First-principles data

Task: estimate the HISS result for the (1 0 0) facet of Sr2Ag2Ga (C2/c) (5.0 Å thin film).
Answer: computed energy gap 0.00 eV